First-principles data

Q: What does DFT-PBEsol give for Sr2La3ScSn2O12 in #146?
A: The E_mix (ref. SrLa2SnO6 and SrSc2SnO6, both R3) is -23.95 meV per atom.